Crystal & Symmetry & System & Method & Remark & Result \\
\hline
CH3CH2I adsorbed on Rh(111) with a precoverage of 9.9 CO nm⁻² & - & periodic surface cell of 1.01 square nanometres & rev-vdW-DF2 & this method missed its lab check on clean surfaces & adsorption energy (negative if bound) -0.88 eV; change in adsorption energy from the clean surface (positive if weaker) 0.46 eV \\
the gas-phase protolysis MoCp2Cl2 + CH3OH → Mo(CH3O)Cp2Cl + HCl & - & - & PBE0-D3(BJ)//ωB97X-D3(BJ) & the same calculation in ωB97M-V missed its lab check on activation energies & activation enthalpy at 298 K (from separated reactants, singlet path) 93.8 kJ/mol \\
Zn/Sn co-substituted AlN in the layered hexagonal phase, kept flat, with cation-site fractions of 4.17% and 4.17%, respectively & - & relaxed lattice parameters and positions (zero stress), one Al44Zn2Sn2N48 SQS, no configurational averaging & GGA-PBEsol & not checked against measurements & energy relative to the wurtzite phase 215.4 meV per formula unit \\
α-cristobalite SiO2(101) with 4.9 single silanols per nm² & - & band of the bend of OH bonded to Hf and Si (mixed with the wag of NH2 bonded to Hf and N; one mode per cell) at the reacting site after the step O-HfCl3* + N2H4 → O-HfCl2(NHNH2)* + HCl (earlier: HfCl4 binds at O-H and loses Cl as HCl), 1.6 nm² cell & GGA-PBEsol & not checked against measurements; another conformer than in r2SCAN+rVV10; the product may have lower forms; rough, from few k-points & infrared intensity (per cell, summed over both in-plane directions) 2.1 km/mol \\
PtS2-supported PtSSe layer (S-Pt-Se upward) in AbC CaB registry & - & site order bottom to top, uppercase = anion, coherently strained layers & optB86b-vdW & not checked against measurements & electrostatic potential step (vacuum above minus below) 703.7 mV \\
shorted metal-ferroelectric-metal structure of Pca2_1 Hf0.5Zr0.5O2(001) with Mo(110) as top and bottom electrodes & - & thickness 8 cation planes, ordered alloy, bcc Mo electrodes strained onto the film, abrupt single-domain, P with respect to cubic fluorite, polarized bottom→top, an extra H atom sitting between cation planes 5 and 6 counted from the bottom, one per 79 Å², no net cell charge, planes counted from the interface the polarization points away from & r²SCAN+rVV10 & not checked against measurements & density of states at the Fermi level in cation plane 7 0.010 per eV per cation; density of states at the Fermi level in cation plane 8 0.17 per eV per cation \\
tungsten(IV) selenide & - & primary Se recoil, 2H, PKA with 3 W neighbours, 150 atoms, T = 0 K, r2SCAN+rVV10 lattice, ≈3° from the reverse of one bond vector, 98° from the closest bond vector, θc = 133°, passing 2.3 Å from the Se atom 3.0 Å ahead, one run with E_PKA = 10.9 eV & r²SCAN molecular dynamics & - & potential energy over the perfect crystal's (at 7.4 fs) 0.69 eV; potential energy over the perfect crystal's (at 9.65 fs) 1.06 eV; potential energy over the perfect crystal's (at 14.29 fs) 1.93 eV; potential energy over the perfect crystal's (at 19.17 fs) 2.89 eV; potential energy over the perfect crystal's (at 27.08 fs) 4.36 eV; potential energy over the perfect crystal's (at 42.52 fs) 6.43 eV \\
α-quartz GeO2 & P3121 & Mg on Ge's site, charge +2, spin 2, about C1 symmetry, nucleus: Ge with 4 O at 1.72 to 1.82 Å, 4.24 Å from the atom with the most spin & r²SCAN on HSE06 geometries & a lower, rearranged state exists; the ground state is unsure & quadrupole coupling eQVzz/h of ⁷³Ge -34.6 MHz; net spin on the atom (in its Voronoi cell) -0.011 electrons \\